Computed values

We ran RPBE on the face-centred cubic Ir(111) contact with a 6-atomic-layer rocksalt-structure TiN(001) interlayer (written from the bottom layer up, lattice-matched with 16:11:16 surface cells, strains up to 2.4%, close-packed rows misoriented by 4° at the lower interface and 4° at the upper, upper lead a twin of the lower) (remark: the same calculation in r2SCAN missed its lab check; an idealized interface) and found that its work of adhesion (between the TiN and the upper Ir) is 1.54 J/m².

When the reaction in which H2O2 in water oxidizes the silicon–germanium bond of the SiGe model cluster SiF3-GeH3 (explicit solvation by 3 extra waters, 1 molar etchant, oxidation in more than one elementary step) is calculated with r²SCAN-D4/SMD//B3LYP-D4 (remark: this method missed its lab check; ωB97M-V's barriers for Ge and SiGe are far above those from measured etch rates), the Gibbs energy barrier at 25 °C (largest rise from the reactants or any minimum reached first) is 25.2 kJ/mol and the log10 of the Eyring rate per bond in s⁻¹ (25 °C, 1 mol/L of etchant) is 8.4.

We ran RPBE//rev-vdW-DF2 on Ti(N(CH3)2)2NCl adsorbed on N/Ti-terminated TiN(100) (remark: the same calculation in rev-vdW-DF2 missed its lab check) and found that its formation energy (against Ti(s), CH4(g), NH3(g), HCl(g) and H2(g)) is 1.94 eV.

We ran binary-encounter-Bethe (BEB) theory on Hartree-Fock orbitals with an ωB97M-V threshold on gaseous SiCl2(OtBu) (name: (tert-butoxo)dichlorosilicon) (remark: not checked against measurements) and found that its peak total electron-impact ionization cross section is 20.0 Å² and its electron energy at the peak of the ionization cross section is 76 eV.

When the gas-phase reaction ZrCl4 + H2O → ZrCl3(OH) + HCl is calculated with PBE0-D3(BJ) (remark: not checked against measurements; the saddle lies below the separated products; the barrier from the reactants' complex may be much higher), the activation enthalpy at 298 K (one step, from separated reactants) is 12.6 kJ/mol and the activation entropy at 298 K and 1 bar (one step, from separated reactants) is -129 J/(mol K).

When ruthenium interstitial in hydrogenated silicon nitride glass (SiN:H), 20 at.% hydrogen (charge 0 e, most stable site in each amorphous cell, cell-averaged) is calculated with PBEsol on r²SCAN geometries (remark: not checked against measurements; the glass is a bond-switching model; the glass settled further in some cells), the solution energy (against bulk Ru) is 1.89 eV and the solution energy (against a free Ru atom) is -5.88 eV.

When a metal with a share of the trapped electrons at an O vacancy (charge 0) in amorphous multicomponent oxide with In, Ga and Zn cations in a mole ratio of 10:1:1 is calculated with r²SCAN ΔSCF (remark: not checked against measurements; a learned potential made the glass; most sites may ionize in a larger cell; some sites include a lasting rearrangement of the glass), the core-level In 3d binding-energy shift (relative to its element's mean in the defect-free film, mean over the 9 sites where it's bonded to 5 O) is -0.29 eV.

We ran harmonic transition-state theory on r²SCAN+rVV10//rev-vdW-DF2 on the loss of one H atom from adsorbed CF3CHO to the Ir(211) surface, leaving CF3CO* and H* (remark: the same calculation in rev-vdW-DF2 missed its lab check on barriers) and found that its log10 of the forward rate constant in s⁻¹ (200 °C) is 12.0, its log10 of the forward rate constant in s⁻¹ (300 °C) is 12.2, its log10 of the forward rate constant in s⁻¹ (400 °C) is 12.3, its log10 of the backward rate constant in s⁻¹ (300 °C, per site at unit coverages) is 5.4 and its log10 of the reaction probability per collision from the gas (300 °C) is 0.0.

When the reaction Ti(C6H6)2(g) + 2 Al(CH3)2Cl(g) + 39/2 H2(g) → TiAl(s) + Al(CH3)Cl2(g) + 15 CH4(g) is calculated with ωB97M-V with measured sublimation enthalpies and rev-vdW-DF2's formation energy of the solid (remark: this method missed its lab check), the reaction enthalpy at 298 K is -14.70 eV.

We ran HSE06-D3(BJ)//r²SCAN+rVV10 on the reaction N-SiCl3* + NH3 → N-SiCl2(NH2)* + HCl (co-reactant's ligand exchange; following N-H* + SiCl4 → N-SiCl3* + HCl; the grafted Si is bonded to one NH of the surface) on beta-Si3N4 (0001) surface, 6.0 NH2/nm² + 6.0 NH/nm² (1.50 nm² supercell) (remark: r2SCAN+rVV10 missed its lab check on barriers) and found that its activation barrier (from the adsorbed state) is 0.48 eV, its transition-state energy (relative to the separated reactants) is 0.16 eV, its reverse barrier (from the adsorbed products) is 1.01 eV and its overall barrier (largest rise from any state to a later one, desorption included) is 1.17 eV.

We ran hybrid DFT (HSE06) on B on Si's site next to Ge on Si's site in alpha-quartz SiO2 (space group P3221) (charge +1, spin 1, about C1 symmetry, nucleus: B with 4 O at 1.41 to 1.46 Å, part of the defect, 1.46 Å from the atom with the most spin) (remark: HSE06, which gave the structure, may spread the hole too far; in a test radical the isotropic part was over 25% off the all-electron value) and found that its principal ¹¹B hyperfine value (smallest in size) is -16.1 MHz, its principal ¹¹B hyperfine value (middle in size) is -19.0 MHz, its principal ¹¹B hyperfine value (largest in size) is -20.2 MHz and its core-polarization part of the isotropic ¹¹B hyperfine coupling is 2.05 MHz.

We ran RPBE on a single Mo adatom on Cu(111) with Ti in a quarter of its top layer (remark: not checked against measurements; the added element's arrangement is assumed) and found that its hopping diffusion barrier in the easiest direction is 0.368 eV and its barrier for exchange with a surface atom is 0.693 eV.

We ran r²SCAN+rVV10 on isolated Sb atom on substrate-free 1H-WS2 single layer with a same-side S vacancy pair on nearest-neighbour sites of the upper face (adsorption from the upper side, relaxed) (remark: this method missed its lab check) and found that its height above the sheet's mid-plane is 2.08 Å.

When an O atom (bonded to 3 In; 2.68 Å from the defect) at interstitial H (charge -1; as H on metal; nearest metals Zn at 1.6 Å, Zn at 2.0 Å, Ga at 2.5 Å, In at 3.2 Å and In at 3.2 Å) in amorphous multicomponent oxide with In, Ga and Zn cations in a mole ratio of 4:2:3 is calculated with LAK on r²SCAN geometries (remark: such values missed their lab check; a learned potential made the glass; usually not the lowest form at this charge), the quadrupole coupling C_Q of ¹⁷O is 6.29 MHz.

We ran RPBE on rescaled r²SCAN geometries on Cl trapped at a vacancy of N in Ta2N (space group P-31m) (the lowest of the inequivalent N sites, Cl next to 6 Ta) (remark: not checked against measurements; the lowest interstitial has a host atom off its site, which may take a high barrier to reach) and found that its binding energy of interstitial Cl to the vacancy (positive if they attract, without zero-point energy) is 2.31 eV and its binding energy of interstitial Cl to the vacancy (positive if they attract, with zero-point energy from r2SCAN) is 2.31 eV.

When a surface Co atom (bonded to 6 Si, and to C and Al of the adsorbate; level with the adsorbate-free surface's top heavy atom) beside intact adsorbed AlEt3 on Si-terminated bare CoSi2(111) surface (outermost trilayer Si-Co-Si) (coverage 0.91 × 10¹⁴ cm⁻²) is calculated with r²SCAN ΔSCF on r²SCAN+rVV10 geometries (remark: its lab check passed, but had no case like this; its calibration, in a metal, may not carry over; at best metastable, as a reacted form is lower), the core-level Co 2p3/2 binding energy (from the Fermi level, calibrated to one measured line) is 778.46 eV.

When the oxidation of the Si–Ge bond in the SiGe cluster model SiH2F-GeH3 by HO2⁻ in water (explicit solvation by 3 extra waters, 1 molar etchant, oxidation in more than one elementary step) is calculated with LC-ωPBE-D3(BJ)/SMD//B3LYP-D4 (remark: this method missed its lab check), the Gibbs energy of the reactant complex relative to the separated reactants (25 °C) is 22.7 kJ/mol, the Gibbs energy of the intermediate relative to the separated reactants (adduct, 25 °C) is -33.7 kJ/mol, the Gibbs energy of the second transition state relative to the separated reactants (Ge-O forms, Si-Ge breaks and O-O breaks, 25 °C) is 21.4 kJ/mol and the Gibbs energy of the product complex relative to the separated reactants (25 °C) is -468.1 kJ/mol.

When adsorbed C2H6 on a bare α-Al2O3 (0001) surface (coverage 0.73 × 10¹⁴ cm⁻², molecular state) is calculated with r²SCAN+rVV10, the shortest bond from adsorbate C to surface Al is 2.44 Å, the largest change in C-H bond length on adsorption is 0.017 Å and the largest change in C-C bond length on adsorption is 0.000 Å.

When the gas-phase reaction YCp3(SMe2) → YCp3 + Me2S is calculated with a collision-limit estimate on PBE0-D3(BJ) (remark: not checked against measurements), the log10 of an upper bound on the high-pressure rate constant in s⁻¹ (200 °C) is 11.1, the log10 of an upper bound on the high-pressure rate constant in s⁻¹ (300 °C) is 12.3 and the log10 of an upper bound on the high-pressure rate constant in s⁻¹ (400 °C) is 13.1.

When SiCl4(ads) on Mo5Si3(110) with Si termination is calculated with rev-vdW-DF2, the zero-point energy change on adsorption is 0.02 eV, the net Bader charge on the adsorbate is -0.05 e, the work function change on adsorption (one adsorbate per 1.01 nm²) is -0.12 eV and the highest harmonic wavenumber of the adsorbate is 595 cm-1.

When Cl on Al's site in Al3Ni (space group Pnma) (the 4c Al site) is calculated with DFT (r2SCAN) (remark: not checked against measurements), the formation energy relative to that of Cl's most stable site (extreme Al-rich limit, where a native defect costs no energy) is 0.67 eV, the formation energy relative to that of Cl's most stable site (extreme Ni-rich limit, where a native defect costs no energy) is 0.00 eV and the formation energy relative to that of Cl's most stable site (chemical potentials midway between their two extremes) is 0.00 eV.

When an O atom (bonded to 1 Si at 1.60 Å and 1 Al at 1.73 Å with an angle of 109°; 4.7 Å from the defect's centre; 0.5 Å into the amorphous Al2O3 from the interface) at an O vacancy (charge 0; 1.7 Å into the amorphous SiO2 from the interface) in a stack of amorphous Al2O3 on amorphous SiO2 is calculated with HSE06 ΔSCF (remark: atoms' shifts narrowly missed their lab check; one small model of the interface), the core-level O 1s binding-energy shift (relative to the same atom without the defect) is 0.04 eV.

We ran transition-state theory with Eckart tunneling on PW6B95-D3(BJ)//ωB97X-D3(BJ) on the gas-phase reaction Al(CH3)3 + Si(NH2)(OSiH3)3 → Al(NHSi(OSiH3)3)(CH3)2 + CH4 (second reactant: a molecular model of an amino group on oxide; surface modeled: silicon oxynitride) (remark: not checked against measurements) and found that its log10 of the rate constant in cm³ molecule⁻¹ s⁻¹ (100 °C, high-pressure limit) is -17.1, its log10 of the rate constant in cm³ molecule⁻¹ s⁻¹ (200 °C, high-pressure limit) is -17.0, its log10 of the rate constant in cm³ molecule⁻¹ s⁻¹ (300 °C, high-pressure limit) is -16.9 and its log10 of the rate constant in cm³ molecule⁻¹ s⁻¹ (400 °C, high-pressure limit) is -16.7.

When the elementary step SiClI3* → SiI3* + Cl* on the Si-terminated (011) surface of PtSi (axes b < a < c) is calculated with harmonic transition-state theory on r²SCAN+rVV10//rev-vdW-DF2 (remark: the same calculation in rev-vdW-DF2 missed its lab check on barriers; the path may rise further; it probably has a faster way to split; only an estimate, as no saddle converged), the log10 of the reaction probability per collision from the gas (300 °C) is 0.0.

We ran DFT (r2SCAN) on slip by 1/2[1-10] on (110) in AlSb (space group F-43m) and found that its slip vector length is 4.368 Å.

When a pair of neutral V and Ge atoms in vacuum (most stable electronic state found within the spin-unrestricted approach) is calculated with scalar-relativistic r²SCAN, the expectation value of S² (0.6 Å apart) is 0.76, the expectation value of S² (0.7 Å apart) is 0.76, the expectation value of S² (0.8 Å apart) is 0.76, the expectation value of S² (0.9 Å apart) is 0.76, the expectation value of S² (1 Å apart) is 0.76 and the expectation value of S² (1.1 Å apart) is 3.79.

When the gas-phase dissociative ionization e⁻ + Li(MeCp) → Li⁺ + MeCp + 2 e⁻ is calculated with CCSD(T)//ωB97X-D3(BJ) (remark: not checked against measurements), the thermochemical threshold energy at 0 K is 8.93 eV.

When gaseous Bi(OH) (name: hydroxobismuth) is calculated with PBE0-D3(BJ)//ωB97X-D3(BJ) (remark: the singlet is spin-contaminated, so the true gap is probably about twice this), the electronic energy of the singlet relative to the triplet is 0.29 eV.

When the point defect V_{Ga} in GaAs (gallium arsenide) (charge 0, spin 3/2, about C3v symmetry, nucleus: As with 3 Ga at 2.45 to 2.46 Å, 3.85 Å from the atom with the most spin, mean of 3 alike) is calculated with r²SCAN on HSE06 geometries, the net spin on the atom (in its Voronoi cell) is 0.363 electrons.

We ran rev-vdW-DF2 with spin-orbit coupling on a 5-layer stack of MoS2 in AbA BcB CaC AcA BaB stacking (stacking listed bottom to top, anions in uppercase) (remark: not checked against measurements) and found that its mean electrostatic potential at layer 2's atoms minus layer 1's (from the bottom) is -52.8 mV, its mean electrostatic potential at layer 3's atoms minus layer 2's (from the bottom) is -63.0 mV, its mean electrostatic potential at layer 4's atoms minus layer 3's (from the bottom) is -0.1 mV and its mean electrostatic potential at layer 5's atoms minus layer 4's (from the bottom) is 52.9 mV.

We ran hybrid DFT (HSE06) on an O vacancy near the interface of amorphous SiO2 on amorphous InGaZnO4 (1.5 Å into the amorphous SiO2 from interface 2, at a site bonded to 2 Si) (remark: one site in one model) and found that its net spin moment (charge state +1) is 1 μB, its shortest distance across the vacancy, Si-Si (charge state +1) is 4.08 Å and its largest Hirshfeld spin of one atom, on Si (charge state +1) is 0.64 μB.

We ran r²SCAN on r²SCAN+rVV10 geometries on a Cl atom (bonded to Si of the surface; one of 2 alike) of reacted ZrCl4 (split into Cl2Zr (on Si) and 2 × Cl (on Si)) on bare (100)-oriented silicon surface with asymmetric dimers in a primitive (2×2) pattern (coverage 0.85 × 10¹⁴ cm⁻²) (remark: other products may be lower) and found that its Bader charge of Cl (ground state) is -0.76 e, its Bader charge of Cl (with the core hole, counting its charge) is -0.03 e, its adsorbate's gain of Bader electrons with the core hole (which overstates the charge transfer) is 0.19 and its range of the initial-state Cl 2p3/2 shifts over the like atoms (highest less lowest) is 0.08 eV.